compound	system	theory	remark	result
a-Si3N4 with 4.3 NH2/nm² and 4.3 NH/nm²	reaction N-H* + Hf(NMe2)4 → N-Hf(NMe2)3* + HNMe2 (Hf(NMe2)4 = tetrakis(dimethylamido)hafnium) at a full inhibitor layer of CF3COOH (bound by CF3COOH + NH2* → C2O2F3* + NH3; 3.4 per nm²), 1.16 nm² cell	r²SCAN+rVV10	one patch of a glass that a learned potential made; the slab has a lower form	net Bader charge of the reacting H atom at the TS 0.51 e; net Bader charge of the reacting Hf atom at the TS 2.43 e
Cu2O(100) slab with 5.6 bridge-bonded OH per nm² (native Cu oxide model)	reaction O-H* + Hf(MeCp)2Me(OMe) → O-Hf(MeCp)2Me* + MeOH (Hf(MeCp)2Me(OMe) = methoxo(methyl)bis(methylcyclopentadienyl)hafnium), 1.43 nm² cell	r²SCAN+rVV10	-	net Bader charge of the reacting H atom at the TS 0.62 e; net Bader charge of the reacting Hf atom at the TS 2.29 e
amorphous HfO2 surface with an OH density of 6.7 nm⁻²	reaction O-H* + Hf(OtBu)4 → O-Hf(OtBu)3* + tBuOH (Hf(OtBu)4 = tetrakis(tert-butoxo)hafnium) at a full inhibitor layer of butanethiol (bound by BuSH + OH* → C4H9S* + H2O; 3.3 per nm²), 1.19 nm² cell	r²SCAN+rVV10	a surface atom is drawn up, over an unknown barrier; an unconfirmed saddle; one patch of a glass that a learned potential made	net Bader charge of the reacting H atom at the TS 0.62 e; net Bader charge of the reacting Hf atom at the TS 2.66 e
O-covered TiN(111) (1 ML O in the sites the next N layer would occupy), 1/3 of the O carrying H	reaction O-H* + MoCl5 → O-MoCl4* + HCl at a full inhibitor layer of trimethoxy(propyl)silane (bound by Si(nPr)(OMe)3 + H* → SiC5H13O2* + CH4O; 1.8 per nm²), less one molecule per cell,, 1.62 nm² cell	r²SCAN+rVV10	-	net Bader charge of the reacting H atom at the TS 0.41 e; net Bader charge of the reacting Mo atom at the TS 1.74 e; net Bader charge of the reacting Cl atom at the TS -0.37 e
hydroxylated monoclinic ZrO2(-111), with 4.5 bridging OH per nm²	reaction O-H* + Mo(NtBu)2(NMe2)2 → O-Mo(NtBu)2(NMe2)* + HNMe2 (Mo(NtBu)2(NMe2)2 = bis(tert-butylimido)bis(dimethylamido)molybdenum), 1.33 nm² cell	r²SCAN+rVV10	-	net Bader charge of the reacting H atom at the TS 0.56 e; net Bader charge of the reacting Mo atom at the TS 2.29 e; net Bader charge of the reacting N atom at the TS -1.16 e
amorphous Al2O3 surface with an OH density of 7.2 nm⁻²	reaction O-H* + AlMe2(OiPr) → O-AlMe2* + iPrOH (AlMe2(OiPr) = isopropoxodimethylaluminium) at a full inhibitor layer of acetic acid (bound by AcOH + OH* → C2H3O2* + H2O; 5.4 per nm²), less one molecule per cell,, 1.11 nm² cell	r²SCAN+rVV10	one patch of a glass that a learned potential made; the reference layer relaxed to a lower form; the slab has a lower form	net Bader charge of the reacting H atom at the TS 0.62 e; net Bader charge of the reacting Al atom at the TS 2.44 e
AlN(10-10), with one NH2 on each top Al and one H on each top N	reaction N-H* + AlMe3 → N-AlMe2* + CH4 (first ligand exchange), 0.93 nm² cell	r²SCAN+rVV10	other bonds change too	net Bader charge of the reacting H atom at the saddle point 0.40 e; net Bader charge of the reacting Al atom at the saddle point 2.43 e; net Bader charge of the reacting C atom at the saddle point -0.62 e
bare Ru(0001) slab	reaction HCOOH → O2CH* + H* (by O-H scission), 1.01 nm² cell	r²SCAN+rVV10	-	net Bader charge of the reacting H atom at the TS 0.09 e
amorphous SiO2 with a methylated surface, used as a model of SiOCH, having 2.8 Si-CH3 and 1.4 OH per square nanometer	reaction O-H* + Si(OH)(OtBu)3 → O-Si(OtBu)3* + H2O (Si(OH)(OtBu)3 = tris(tert-butoxy)(hydroxy)silane), 1.45 nm² cell	r²SCAN+rVV10	one patch of a glass that a learned potential made; the slab may have a lower form	net Bader charge of the reacting H atom at the TS 0.68 e; net Bader charge of the reacting Si atom at the TS 3.33 e
otherwise H-covered 4H-SiC(000-1) with bilayer steps	reaction SiH3* → SiH2* + H* (decomposition of an adsorbed fragment; the group's H moves to a surface Si atom that is two bonds from its site) at two neighbouring atoms of a step's edge (Si-SiH3 and bare Si), 2.62 nm² cell	r²SCAN+rVV10	-	net Bader charge of the reacting H atom at the saddle point -0.49 e
otherwise hydrogen-covered GaN(000-1) surface	reaction CH3* + H* → CH4(g) (recombinative desorption) at two neighbouring top atoms (N-CH3 and N-H), H on three top atoms in four, 1.05 nm² cell	r²SCAN+rVV10	the saddle covers only part of the step	net Bader charge of the reacting H atom at the saddle point 0.26 e; net Bader charge of the reacting C atom at the saddle point -0.12 e
bare Mo(110) slab	reaction CF3COOH → C2OF3* + O* + H* (in which further bonds part too), 1.12 nm² cell	r²SCAN+rVV10	-	net Bader charge of the reacting H atom at the TS 0.14 e
hydroxylated rutile SnO2(110), with 4.7 terminal OH and 4.7 bridging OH per nm²	reaction O-H* + SiMe3(NMe2) → O-SiMe3* + HNMe2 (SiMe3(NMe2) = (dimethylamino)trimethylsilane), 1.29 nm² cell	r²SCAN+rVV10	sensitive to the slab's thickness	net Bader charge of the reacting H atom at the TS 0.44 e; net Bader charge of the reacting Si atom at the TS 2.96 e; net Bader charge of the reacting N atom at the TS -1.11 e
otherwise clean GaAs(111)A-2×2	reaction C2H5* → H* + C2H4(g) (β-hydride elimination; the group's β H atom goes to a surface Ga atom that is two bonds from its site) at two bonded surface atoms (Ga-C2H5 and bare As), 1.66 nm² cell	r²SCAN+rVV10	-	net Bader charge of the reacting H atom at the saddle point -0.29 e
amorphous TiO2 surface with an OH density of 4.1 nm⁻²	reaction O-H* + Hf(NMe2)4 → O-Hf(NMe2)3* + HNMe2 (Hf(NMe2)4 = tetrakis(dimethylamido)hafnium) at a full inhibitor layer of bis(dimethylamino)dimethylsilane (bound by SiMe2(NMe2)2 + H* → SiC4H12N* + C2H7N; 2.0 per nm²), less one molecule per cell,, 1.46 nm² cell	r²SCAN+rVV10	an unconfirmed saddle; one patch of a glass that a learned potential made	net Bader charge of the reacting H atom at the TS 0.61 e; net Bader charge of the reacting Hf atom at the TS 2.46 e; net Bader charge of the reacting N atom at the TS -1.25 e
hydroxylated wurtzite ZnO(0001) with 5.6 bridging OH/nm²	reaction O-H* + Hf(NMe2)4 → O-Hf(NMe2)3* + HNMe2 (first ligand exchange), 1.08 nm² cell	r²SCAN+rVV10	the polar slab has an unscreened field	net Bader charge of the reacting H atom at the saddle point 0.56 e; net Bader charge of the reacting Hf atom at the saddle point 2.59 e; net Bader charge of the reacting N atom at the saddle point -1.23 e